BaTiO3–CaTiO3 perovskite superlattice with (001) orientation, 1 and 1 cation planes in turn, stress-free, space group Pmm2, pseudocubic axes a ≤ b / r2SCAN+rVV10 (remark: not checked against measurements) / polar displacement parallel to a averaged over titanium sites 0.000 Å / mean Ti polar displacement ⟨ub⟩ 0.205 Å / mean Ti polar displacement ⟨uc⟩ 0.000 Å
bixbyite In2O3 (Ia-3), Ag on In's site, charge -1, spin 1/2, on the In site with 6 O at a mean 2.19 Å, about C2 symmetry, nucleus: In with 6 O at 2.09 to 2.22 Å, 3.43 Å from the atom with the most spin, mean of 2 alike / PBEsol on HSE06 geometries (remark: the isotropic part lacks core polarization) / isotropic part of the ¹¹⁵In hyperfine interaction -18.6 MHz / ¹¹⁵In anisotropic HF coupling A_aniso (A∥ = A_iso + 2A_aniso) 0.38 MHz
HF/H3O⁺ attack on the Si-O bond of Si(C(CH3)3)(OH)2-OSiH3 in water (cluster model of a low-k dielectric or a silane monolayer), 3 further explicit waters, etchant at 1 mol/L, its parts already together, an alternative to the lowest path found, associative path / ωB97M-V/C-PCM//B3LYP-D4 (remark: this method missed its lab check) / maximum Gibbs energy rise from the reactants or any minimum to a later transition state at 25 °C 74.6 kJ mol⁻¹
intermediate in the gas-phase ligand metathesis WH(O)2Cl + BH3 → WH2(O)2 + BH2Cl, singlet, with both the old and the new bonds / r2SCAN-D4//ωB97X-D3(BJ) (remark: not checked against measurements) / H − H(separated reactants) at 298 K -81.5 kJ mol⁻¹
Co on Si's site near the interface of pseudomorphic Si0.75Ge0.25 on Si(001), 2.1 Å into the Si0.75Ge0.25 from interface 1, at a site bonded to 4 Si / TASK (remark: one site in one model) / E(0/-1) − EV, with EV of Si0.75Ge0.25 0.24 eV / E(-1/-2) − EV, with EV of Si0.75Ge0.25 0.68 eV
amorphous Ga-Zn oxide (Ga:Zn = 1:2), Ga atom (bonded to 4 O at 1.80 to 1.87 Å), defect-free, quenched sample 7 / r2SCAN (remark: such values missed their lab check; a learned potential made the glass) / NQCC C_Q for Ga-71 14.7 MHz / electric-field-gradient (EFG) asymmetry η 0.67
wurtzite AlN, substitutional germanium impurity at the aluminum site paired with a substitutional yttrium impurity at the aluminum site, charge 0, spin 1/2, about C1 symmetry, nucleus: Al with 4 N at 1.83 to 1.91 Å, 3.19 Å from the atom with the most spin / r2SCAN on HSE06 geometries (remark: this charge is never the stable one; the isotropic part lacks core polarization) / ²⁷Al isotropic hyperfine coupling constant 11.6 MHz / b(²⁷Al) = (A∥ − A_iso)/2 1.38 MHz
self-trapped holes (a peroxide at charge +2) in amorphous In-Ga-Zn oxide (In:Ga:Zn = 2:3:1), on atoms within a few Å of an O site at the top of the valence band, originally bonded to Ga at 1.86 Å, Zn at 1.88 Å, In at 2.06 Å / HISS (remark: a learned potential made the glass; not checked against measurements, and a related check on crystals missed; one site in one model) / (2+/0) level's depth below the conduction band minimum 2.12 eV / (2+/0) level relative to the valence band maximum 1.45 eV
elementary step NH3* → NH2* + H* on C6H6-covered Mo(321) with 1.2 preadsorbed C6H6 per nm², 1.67 nm² cell / harmonic transition-state theory on RPBE//rev-vdW-DF2 (remark: any barrier to entering the layer is left out) / log10(sr) at 300 °C, with sr the reactive sticking coefficient without blocking by the layer -2.9
clean (111) surface of copper, surface Cu atom (bonded to 9 Cu, and to C of the adsorbate; 0.1 Å above the adsorbate-free surface's top heavy atom; one of 6 alike) beside the adsorbed product of the step Co(C5H5)(CO)* → Co(C5H5)* + CO* (earlier: CoCp(CO)2 dissociates at its bond to CO), coverage 1.14 per nm² / r2SCAN ΔSCF on r2SCAN+rVV10 geometries (remark: its lab check passed, but had no case like this; may be in another magnetic state; the product may have lower forms) / Cu 2p3/2 core-level binding energy (CLBE, Fermi-level reference, aligned to one measured peak) 933.01 eV / Cu 2p3/2 core-level shift with respect to the substrate line 0.21 eV / initial-state Cu 2p3/2 chemical shift referenced to the substrate signal 0.28 eV / final-state component of the Cu 2p3/2 CLS (referenced to the substrate line) -0.07 eV
Cl on O's site in amorphous In-Ga oxide (In:Ga = 1:2), Fermi level at the conduction band minimum, against ½Cl2 and ½O2 / HISS (remark: a learned potential made the glass; not checked against measurements) / σ of the defect formation energy E^f over all sampled sites for q = +1 0.69 eV
a-Ga-Zn-O (cation ratio Ga:Zn = 5:1), Ga atom (bonded to 4 O; 3.94 Å from the defect) at an O vacancy (charge +2; the missing O was bonded to 3 Ga; nearest metals Ga at 1.9 Å, Ga at 2.2 Å, Ga at 2.3 Å, Ga at 3.0 Å and Ga at 3.5 Å) / r2SCAN (remark: not checked against measurements; a learned potential made the glass; without the cell's charged background, about 0.2 eV higher per unit of positive charge; with the core hole its sign may differ) / ΔEB(Ga 1s, initial state) with respect to the pristine-film Ga average -0.09 eV / Ga 1s binding energy shift in the initial-state approximation, relative to the same atom without the defect -0.09 eV
β-Si3N4 (P63/m), Al on Si's site next to a vacancy of N, on the N site with 3 Si neighbours at a mean 1.73 Å, net spin 0 μB at charge +2 and 1 μB at charge +1 / DD-r2SCAN (remark: one charge is never the lowest (negative U); such values missed their lab check) / emission linewidth at 0 K for electron capture by the +2 charge state 0.66 eV
rutile TiO2 (No. 136), substitutional palladium impurity at the titanium site, charge +2, spin 1, about Cs symmetry, nucleus: O with 1 Pd at 1.95 Å and 2 Ti at 1.95 to 1.97 Å, 2.97 Å from the atom with the most spin, mean of 2 alike / PBEsol on HSE06 geometries (remark: a lower, rearranged state exists) / isotropic ¹⁷O HFCC -0.26 MHz / axial component of the ¹⁷O hyperfine tensor, (A∥ − A_iso)/2 3.48 MHz / ¹⁷O nuclear quadrupole coupling e²Qq/h -5.58 MHz / integrated spin magnetization in the atom's Voronoi volume 0.061 electrons
diamond cubic Si (Fd-3m), Se on Si's site, charge +1, 1 unpaired electron / HSE06 (partly with r2SCAN force constants) + T-matrix (remark: not checked against measurements; leaves out scattering by the defect's spin or reorientation; from a small supercell, whose images affect the defect strongly) / first (lowest) phonon-scattering resonance frequency, from phase shifts, whether sharp or broad 3.2 THz
ferroelectric LiTaO3 (R3c), vanadium (V, which isn't a vacancy) on Ta's site / DD-RSH-CAM (remark: this charge state isn't settled) / shortest V–O bond length, q = +4 1.63 Å / off-centre displacement of the V atom at charge +4 0.65 Å / shortest V–O bond length, q = +3 1.66 Å / off-centre displacement of the V atom at charge +3 0.61 Å / shortest V–O bond length, q = 0 1.70 Å / off-centre displacement of the V atom at charge 0 0.14 Å
In-Ga-Zn oxide (amorphous, 1:1:4 metal atomic ratio), O atom (bonded to 1 Ga and 3 Zn; 2.69 Å from the defect) at an O vacancy holding one H (charge +1; as H on metal; the missing O was bonded to 2 Ga and 2 Zn; nearest metals Ga at 1.8 Å, Ga at 1.9 Å, Zn at 2.5 Å, Zn at 2.7 Å and Zn at 3.3 Å) / HSE06 on r2SCAN geometries (remark: such values missed their lab check; a learned potential made the glass; includes a lasting rearrangement of the glass) / ¹⁷O C_Q -1.78 MHz
hafnon (HfSiO4), substitutional cobalt impurity at the hafnium site, net spin 6 μB at charge +1 and 5 μB at charge 0 / r2SCAN (remark: the same atoms are lower as another defect; the spin is unsure; one charge would lose its carrier to a band; depends on the cell's size; such values missed their lab check) / effective vibrational energy ħΩ of the charge +1 state along the +1/0 configuration coordinate 30 meV / energy released on relaxing charge state 0 from the equilibrium geometry of charge state +1 to its own 0.34 eV / dimensionless Huang–Rhys coupling constant S for the defect relaxing in charge state 0 from its charge +1 geometry 4.1 / effective vibrational energy ħΩ of the charge 0 state along the +1/0 configuration coordinate 36 meV / emission linewidth at 0 K for electron capture by the +1 charge state 0.41 eV
V2AlC (No. 194), chromium diffusing by the vacancy mechanism, on Al's site, paired with a vacancy of Al / PBEsol on r2SCAN geometries (remark: not checked against measurements; activation energies built on it missed their lab check) / activation energy for migration within the (001) plane 1.07 eV / maximum saddle-point energy of the dopant-moving jumps, with the lowest dopant–vacancy pair as zero 1.07 eV
Ge-I, substitutional cobalt impurity, at the measured lattice, charge 0, spin 1/2, about C3v symmetry, nucleus: Ge with 4 Ge at 2.44 to 2.45 Å, 6.17 Å from the atom with the most spin, mean of 3 alike / PBEsol on HSE06 geometries (remark: another electronic state than HSE06's; may be spin-contaminated) / integrated spin magnetization in the atom's Voronoi volume 0.014 electrons
gaseous CrOCl2, name: dichlorooxochromium / binary-encounter-Bethe (BEB) theory on Hartree-Fock orbitals with an ωB97M-V threshold (remark: not checked against measurements; its ionization threshold is unsure) / rate coefficient for ionization by electron impact (Maxwell–Boltzmann distribution, k_BT_e = 2 eV) 1.3e-16 m³/s
periclase (MgO), substitutional vanadium impurity at the magnesium site, net spin 2 μB at charge +1 and 3 μB at charge 0 / r2SCAN (remark: the carrier changes its orbital on the way; from an extrapolated curve; such barriers missed their lab check, and real ones can be far lower) / classical activation energy for electron capture at charge +1, from the CC diagram 0.39 eV / classical hole trapping barrier from configuration-coordinate potential energy curves, defect charge 0 before capture 0.60 eV
BaF2 (Fm-3m), fluorite-type structure, in tension along [110], other stresses relaxed / PBEsol (remark: the same calculation in r2SCAN missed its lab check; in r2SCAN an instability sets in before the peak) / ideal strength in tension (first peak of the true stress vs. strain curve) 8.75 GPa
Rh (Fm-3m), randomly placed Zr atoms on Rh sites, 2.9 per 100 lattice sites / PBEsol / Fermi-level DOS per atom 1.2 states/(eV atom)
TiC (No. 225), vanadium in an interstitial position / optB86b-vdW on r2SCAN geometries (remark: not checked against measurements) / V defect formation energy (reference: elemental bulk V) 6.77 eV
amorphous InGaZnO4 generated with a cooling rate of 3 K/ps, In atom (neighbours O at 2.04, 2.07, 2.10, 2.24, 2.30 and 2.62 Å; nearest metal Ga at 2.95 Å; 3.1 Å from the defect) at interstitial H (charge +1; as a hydroxyl; nearest metals Ga at 2.5 Å, In at 2.7 Å, Ga at 2.9 Å, In at 3.1 Å and Zn at 3.1 Å) / LAK ΔSCF on r2SCAN geometries (remark: not checked against measurements; a learned potential made the glass; without the cell's charged background, about 0.2 eV higher per unit of positive charge) / In 3d core-level shift (CLS) from the mean In binding energy in the pristine film 0.11 eV
SiO2(101) (α-cristobalite, 4.9 single silanols/nm²), reaction O-H* + Nb(NtBu)(NEt2)3 → O-Nb(NtBu)(NEt2)2* + HNEt2 (first ligand exchange), 1.63 nm² cell / RPBE//r2SCAN+rVV10 (remark: not checked against measurements) / pre-reaction adsorption energy (negative = energetically favorable) 0.43 eV / overall reaction energy ΔE (isolated reactants → isolated products) -0.63 eV / ΔE_rxn (separated reactants → separated products, best site found) -0.80 eV / reaction energy ΔEr before product desorption, referenced to the separated reactants 0.56 eV / E_des of the gas-phase product -1.19 eV
GaN (10-10) slab with every top Ga bonded to one OH and every top N to one H, after swapping 4.1 OH/nm² for Br, removal of one surface atom as GaBr3(g), 0.99 nm² cell / RPBE//r2SCAN+rVV10 (remark: not checked against measurements; an upper bound) / lowest removal energy found among the sites, with any ligands supplied by the surface 4.06 eV
m-HfO2, substitutional sulfur impurity at the oxygen site paired with a substitutional sulfur impurity at the oxygen site, charge -1, spin 1/2, on the O site with 3 Hf at a mean 2.08 Å and the O site with 3 Hf at a mean 2.08 Å, about C1 symmetry, nucleus: Hf with 5 O at 2.08 to 2.38 Å and 2 S at 2.41 to 2.45 Å, with the most spin / r2SCAN on HSE06 geometries / integrated spin magnetization in the atom's Voronoi volume 0.263 electrons
gaseous Ru(dmbd), name: (2,3-dimethylbutadiene)ruthenium / G0W0@ωB97X-D3(BJ)//ωB97X-D3(BJ) (remark: not checked against measurements) / electron binding energy of occupied level 13, numbered downward from the highest with degenerate levels taken together 15.6 eV / electron binding energy of occupied level 14, numbered downward from the highest with degenerate levels taken together 16.2 eV / electron binding energy of occupied level 15, numbered downward from the highest with degenerate levels taken together 19.4 eV / electron binding energy of occupied level 16, numbered downward from the highest with degenerate levels taken together 21.1 eV / electron binding energy of occupied level 17, numbered downward from the highest with degenerate levels taken together 22.2 eV / electron binding energy of occupied level 18, numbered downward from the highest with degenerate levels taken together 23.4 eV
layered hexagonal (held flat) GaN with Zn on 4.17% of the cation sites and Ge on 4.17% of the cation sites, stress-free, one quasi-random Ga44Zn2Ge2N48 cell / r2SCAN+rVV10 / mean qB(Ga) 1.71 e / mean qB(Zn) 1.14 e / mean qB(Ge) 2.12 e / mean qB(N) -1.70 e
Zr(cyclo[CCHCHCHCH])Cl3 adsorbed on Al-terminated D023-ZrAl3(110) / optB88-vdW//rev-vdW-DF2 (remark: the same calculation in rev-vdW-DF2 missed its lab check) / E_form using solid Zr and CH4, HCl and H2 gases as references -1.48 eV